Calculated properties

Mo(110)-(2×1) with 0.5 ML of O in threefold hollow sites, C atom (in C2H6N; bonded to 3 H and N; one of 2 alike) of reacted HfCp(NMe2)3 (split into C9H17HfN2 (on Mo and O) and C2H6N (on Mo)), adsorbate coverage of 0.89 per nm² / r2SCAN ΔSCF on r2SCAN+rVV10 geometries (remark: not checked against measurements; other products may be lower) / core-level C 1s binding-energy shift (relative to C bonded to 3 H and N in gaseous HfCp(NMe2)3, after adding the adsorbate-free surface's work function) -0.42 eV
amorphous GeS2, one CO molecule, at one cell's lowest site, centred 3.04 Å from the nearest atom of the undisturbed glass, closest contact O to S 3.13 Å / r2SCAN+rVV10 (remark: not checked against measurements; a learned potential made the glass) / solution energy (from the free gas, negative if bound) -0.15 eV / zero-point correction to the solution energy 0.03 eV
amorphous 3:1:2 indium-gallium-zinc oxide, O atom (bonded to 3 In and 1 Zn; 3.52 Å from the defect) at an O vacancy with one H 2.3 Å away (charge -1; as H on metal; the missing O was bonded to 3 In and 1 Ga; the metals nearest to the vacant site are Ga at 1.8 Å, In at 2.1 Å, In at 2.3 Å, In at 2.7 Å and Zn at 3.0 Å) / HSE06 on r2SCAN geometries (remark: such values missed their lab check; a learned potential made the glass; the structure isn't a minimum in HSE06; it may ionize in a larger cell; metals trap two of the electrons, and in HSE06 such forms are almost never as stable as charge +1) / quadrupole coupling C_Q of ¹⁷O -3.51 MHz
aqueous reaction SiF3-N(SiH3)2 + OH⁻ (Si–N scission, SiN_x cluster model), microsolvated by 4 extra waters, 1 mol/L etchant, associative route / r2SCAN-D4/SMD//B3LYP-D4 (remark: this method missed its lab check; a structure keeps a stray imaginary mode) / Gibbs energy of the first intermediate relative to the separated reactants (adduct, 25 °C) -13.9 kJ/mol
formation of [AsH2]⁻ together with rearranged [NiPr2]⁺ by electron impact on AsH2(NiPr2)(g) / CCSD(T)//ωB97X-D3(BJ) (remark: not checked against measurements) / thermochemical threshold energy at 0 K 5.64 eV
thermal ALD process for NiSi with Ni(CO)4 as the first precursor and Si3H8 as the second reactant on Ni- and Si-co-terminated NiSi(111), doses: 10 Pa for 2 s then 100 Pa for 10 s, with 5 s purges / a mean-field microkinetic model on RPBE//rev-vdW-DF2 (worse than guessing on published processes) (remark: this model missed its lab check; growth from the precursor alone may be false; the model has no sink for the precursor's carbon, so any that stays limits growth; no growth of NiSi; that may be false, as this functional puts deposition too far uphill) / net Ni growth per cycle (200 °C) 0.00 atoms/nm² / net Si growth per cycle (200 °C) 0.00 atoms/nm²
Ru48Al12O40 in the amorphous state, melt-and-quench structure, atoms held fixed / r2SCAN + Kubo-Greenwood on PBEsol geometries (remark: this method missed its lab check on glasses; the true value may be far higher, owing to localization; its elements have begun to separate, so it may depend on the cell's size; a learned potential made the glass) / residual resistivity 312 μΩ cm
hydroxylated α-cristobalite SiO2(101) surface with a single-silanol density of 4.9 OH/nm², etch step (*NH)2(*O)SiF + HF(g) + NH3(g) → (*NH)(*O)SiF2···*NH2 + NH3(g) (HF adding across the Si-N back bond, with NH3 as the proton's relay; NH in place of two of the site's O neighbours), lateral cell area of 1.63 nm² / RPBE//r2SCAN+rVV10 (remark: not checked against measurements) / reaction energy (from the separated reactants to the separated products) 0.02 eV / reaction energy (from the separated reactants to the adsorbed products, before desorption) -0.28 eV / desorption energy of the gaseous product 0.30 eV
interstitial oxygen near the interface between HfSiO4 and Si(001), 0.5 Å into the Si from interface 2 (lower Si(001) face against HfSiO4), q=+2 bonding 3 Si, q=-2 bonding 2 Si / HSE06 (remark: one site in one model; one charge is only metastable; not converged with the cell's size; its depth differs with its charge; this method missed its lab check) / transition level above valence band of amorphous HfSiO4 (+1/0) 0.87 eV / transition level below conduction band of amorphous HfSiO4 (+1/0) 5.03 eV
hydroxylated hexagonal La2O3(0001) at a coverage of 10.0 OH per nm², reaction O-H* + ZnEt2 → O-ZnEt* + C2H6 (first ligand exchange), 1.20 nm² slab cell / r2SCAN+rVV10 / H-C distance at the transition state (a bond that the reaction forms) 1.54 Å / Zn-O distance at the transition state (a bond that the reaction forms) 1.98 Å / O-H distance at the transition state (a bond that the reaction breaks) 1.16 Å / Zn-C distance at the transition state (a bond that the reaction breaks) 2.52 Å / lower bound on the transition state's imaginary frequency 857 cm-1
clean (110) facet of rutile-structured SnO2, reaction Sn(dmae)* + Hdmae(g) → Sn(dmae)2* + H* (on O) (dmae = 2-dimethylaminoethoxide) at a top Sn atom (originally bonded to 5 O), lateral cell area of 1.29 nm² / r2SCAN+rVV10 (remark: not checked against measurements; a state may be metastable; crowded by its periodic images; sensitive to the slab's thickness) / reaction energy of the ligand's uptake -0.55 eV
Sn on Zn's site near the interface of amorphous Al2O3 on ZnO(11-20), z = 2.3 Å into ZnO, with z = 0 at interface 1 / HSE06 (remark: one site in one model; one charge is only metastable; this method missed its lab check) / transition level above valence band of ZnO (+2/+1) 2.62 eV / transition level above valence band of ZnO (+2/0) 2.58 eV / transition level above valence band of ZnO (+1/0) 2.53 eV